Simulation summary

Calculations on Y2Si3Ge in C2221 with rev-vdW-DF2 (remark: doubtful: it includes the strain energy of another functional's geometry) yield a ΔE_mix vs. I41/amd YSi2 and I41/amd YGe2 of 18.84 meV atom⁻¹.